First-principles data

| crystal | case | theory | remark | passivation reaction energy (negative if exothermic) exchanging atoms with N2 molecules and Ge (Fermi level at mid-gap of Ge) [eV] |
|---|---|---|---|---|
| N_Ge at a Ge dangling-bond site backed by three Ge atoms near the Ge(001)/GeO2 interface | 0.8 Å on the germanium side of interface no. 1 | HISS | one site in one model; not checked against measurements | 0.48 |